DFT results

We ran EAM (force field) on Au5Pd7 (space group C2/m) and found that its arithmetic mean of the Voigt and Reuss shear moduli is 36.96 GPa, its VRH Young's modulus is 103.6 GPa, its ν_VRH is 0.402, its longitudinal wave velocity of the polycrystalline aggregate is 3.842 km/s, its speed of sound (shear waves, polycrystal) is 1.556 km/s and its elastic Debye temperature θD is 209.6 K.